DFT results

Compound	Symmetry	Method	Result
Mn$_{2}$N	#136	DFT-r2SCAN	K$_{0}$ 124 GPa
LiFeAs	#129	DFT-r2SCAN	interband ε$_{2}$ at 3 eV 11; interband ε$_{2}$ at 5 eV 7.7
Sr$_{2}$CuAg$_{2}$	#12	DFT-r2SCAN	Sr 4d PDOS at E$_{F}$ (states/eV/Sr atom) 0.63; Cu 3d PDOS at E$_{F}$ (states/eV/Cu atom) 0.061; Ag 4d PDOS at E$_{F}$ (states/eV/Ag atom) 0.031
C$_{10}$H$_{5}$F$_{5}$Fe	#11	r2SCAN+rVV10 shifted to the HSE06 gap	RI (λ = 589 nm, ⊥ ab plane) 1.68; refractive index n$_{b}$ at 589 nm 1.69; refractive index for 589 nm light polarised parallel to the a-axis 1.86